InAl3P4 in Amm2; GW (G₀W₀@PBE); calculated band gap 2.04 eV
Li2Cu2TiS4 in I-42m, 1 + 1 superlattice; r2SCANh; calculated band gap 2.37 eV
HfZrSn2S4Se4 in P3m1, 1 + 1 superlattice; rev-vdW-DF2; calculated band gap 0.46 eV
HfZrN2 in C2/m; r²SCAN; calculated band gap 0.00 eV
K2TeCl6 in Fm-3m; PW91; calculated band gap 2.24 eV
B2CTe, freestanding sheet, two layers, turned 180°, B over Te; PBEsol; calculated band gap 0.00 eV
In2Al2AsP2Sb in Pm; r²SCAN; calculated band gap 0.84 eV
Ga2Al2AsP2Sb in Pm; PBE+D3(BJ); calculated band gap 0.36 eV
TiPtSiGe in Pm, 1 + 1 superlattice; LAK; calculated band gap 0.00 eV
Al2SeS, freestanding sheet, two layers, parallel, Se over Al; LDA; calculated band gap 1.60 eV
Sr6SnGeO2 in P4/mmm, 1 + 1 superlattice; PBE; calculated band gap 0.00 eV
HfTiTa2N4 in Pmm2, 2 + 2 superlattice; PBE; calculated band gap 0.00 eV
GeC, freestanding sheet, two layers, parallel, C over a hollow; HSE06; calculated band gap 2.45 eV
Ta4GeSi7 in Imm2; r²SCAN; calculated band gap 0.00 eV
Ga2InN3 in P3m1; HSEsol; calculated band gap 1.55 eV
Tl2Ga2SSe3 in P3m1; PBE+D3(BJ) (remark: doubtful: the gap is so narrow that the bands may be crossed or inverted); calculated band gap 0.13 eV